Simulation summary

At the HSE06@PBE level, Ag4Br3Cl (space group Pm-3m) shows a calculated Eg of 1.88 eV.